When electron carriers in chalcopyrite CuGaTe2 is calculated with r²SCAN + SOC (remark: The undoped crystal's own electrons and holes change the coefficient by 10 μV/K or more up to 10¹⁸ per cm³ at 900 K, and the second set's often at heavier doping and lower temperature too. Those values hang on the gap, and on giving electrons and holes the same relaxation time. r2SCAN usually makes a gap too narrow. HSE06 gives these bands a gap of 1.18 eV), the highest power factor over relaxation time (300 K) is 13 ×10¹⁰ W/(m K² s), the highest power factor over relaxation time (600 K) is 41 ×10¹⁰ W/(m K² s) and the highest power factor over relaxation time (900 K) is 68 ×10¹⁰ W/(m K² s). We ran r²SCAN on Sc6IrO12 (space group R-3) (at T = 300 K) and found that its frequency below which heat is carried in 100 nm grains (50%) is 86 cm-1 and its frequency below which heat is carried in 100 nm grains (90%) is 283 cm-1. We ran r²SCAN on BeSeO3·H2O (space group P212121) and found that its electronic permittivity is 2.80, its ionic permittivity is 2.73, its refractive index is 1.67, its birefringence is 0.091, its reflectance below the gap is 0.063 and its electronic polarisability is 7.35 Å³ per formula unit. We ran r²SCAN + SOC on electron carriers in CsCl-type IrAl (remark: The undoped crystal's own electrons and holes change the coefficient by 10 μV/K or more up to 10²¹ per cm³ at 300 K, up to 10²¹ at 600 K and up to 10²¹ at 900 K, and the second set's often at heavier doping and lower temperature too. Those values hang on the overlap, and on giving electrons and holes the same relaxation time. HSE06 gives these bands no gap) and found that its Seebeck coefficient at 900 K (doping 1e+18 per cm³) is -10 μV/K, its Seebeck coefficient at 900 K (doping 1e+19 per cm³) is -10 μV/K, its Seebeck coefficient at 900 K (doping 1e+20 per cm³) is -10 μV/K and its Seebeck coefficient at 900 K (doping 1e+21 per cm³) is -15 μV/K. When TiZnGaAl (space group Pmmm) is calculated with r²SCAN, the phonon-limited resistivity at 300 K is 7.1 μΩ cm. We ran r²SCAN on ZnB4O7 (space group Cmcm) (remark: without LO-TO splitting) and found that its highest zone-center phonon frequency is 1189 cm-1. When In2SiS3 (space group P-1) is calculated with r²SCAN+rVV10, the rms displacement at 298 K (In, a) is 0.197 Å, the rms displacement at 298 K (In, b) is 0.179 Å, the rms displacement at 298 K (In, c) is 0.207 Å, the rms displacement at 298 K (Si, a) is 0.129 Å, the rms displacement at 298 K (Si, b) is 0.134 Å and the rms displacement at 298 K (Si, c) is 0.116 Å. When Sc2SiTe (space group R-3m) is calculated with PBEsol + SOC, the phonon-limited resistivity at 300 K is 19.0 μΩ cm. We ran r²SCAN on PrPS (space group Pnma) and found that its mean on site force constant (Pr) is 135 N/m, its mean on site force constant (P) is 148 N/m and its mean on site force constant (S) is 111 N/m. When EuMnSbF (space group P4/nmm) is calculated with r²SCAN, the rms displacement along one axis at 298 K (Eu) is 0.103 Å, the rms displacement along one axis at 298 K (Mn) is 0.103 Å, the rms displacement along one axis at 298 K (Sb) is 0.096 Å and the rms displacement along one axis at 298 K (F) is 0.110 Å. When BaLaAgS3 (space group Pnma) is calculated with r²SCAN+rVV10, the vibrational free energy (50 K) is 28 meV/atom, the vibrational free energy (100 K) is 23 meV/atom, the vibrational free energy (200 K) is 1 meV/atom, the vibrational free energy (298 K) is -32 meV/atom, the vibrational free energy (600 K) is -177 meV/atom and the vibrational free energy (1000 K) is -428 meV/atom. We ran HSE06 + SOC on hole carriers in Ba4YSbO8 (space group Cmmm) (remark: The holes are so heavy that they may hop rather than move in bands, which the calculation assumes) and found that its Seebeck coefficient at 600 K (doping 1e+18 per cm³) is 777 μV/K, its Seebeck coefficient at 600 K (doping 1e+19 per cm³) is 578 μV/K, its Seebeck coefficient at 600 K (doping 1e+20 per cm³) is 381 μV/K and its Seebeck coefficient at 600 K (doping 1e+21 per cm³) is 190 μV/K. We ran r²SCAN + SOC on hole carriers in Li2CaTa2O7 (space group Cmcm) (remark: The holes are so heavy that they may hop rather than move in bands, which the calculation assumes) and found that its Seebeck coefficient at 900 K (doping 1e+18 per cm³) is 885 μV/K, its Seebeck coefficient at 900 K (doping 1e+19 per cm³) is 687 μV/K, its Seebeck coefficient at 900 K (doping 1e+20 per cm³) is 489 μV/K and its Seebeck coefficient at 900 K (doping 1e+21 per cm³) is 292 μV/K. When Rb2GeF6 (space group P63mc) is calculated with r²SCAN, the calculated non-polar reference's band gap is 2.02 eV. We ran r²SCAN+U+rVV10 on MoOF3 (space group Cm) (at T = 300 K) and found that its lattice thermal conductivity is 4.5 W/(m K), its isotopically pure lattice thermal conductivity is 4.5 W/(m K), its lattice thermal conductivity in 100 nm grains is 3.8 W/(m K), its lattice thermal diffusivity is 1.7 mm²/s, its isochoric heat capacity is 2.63 MJ/(m³ K) and its heat capacity weighted anharmonic linewidth percent of frequency is 2.6. We ran HSE06 + SOC on cubic CsPbCl3 (space group Pm-3m) and found that its undoped Seebeck coefficient (900 K) is 69 μV/K.